DFT results

| Formula | Space group | Case | Functional | Remark | E$_{form}$ [eV] |
|---|---|---|---|---|---|
| CuPt$_{4}$Ca$_{2}$Ge$_{3}$ | P$\bar{4}$m2 | neutral Pt vacancy (site 2 of 3), pure-element reservoirs, 30-atom supercell | BEEF-vdW | doubtful: it includes the strain energy of another functional's geometry | 0.75 |